Simulation summary

## Sb3Te2S (P-3m1), neutral antimony vacancy (site 2 of 3), supercell size: 48 atoms
DFT-LDA results
computed energy separation between the highest filled and lowest empty states: 0.000 eV